First-principles data

Q: What does HSE06+D3(BJ) give for Sb substituting for Sn in HfTaSn2S8 (C2/m) (1 in 4)?
A: The density of states N(E) averaged over approximately EF ± 0.4 eV is 0.230 states/eV per atom.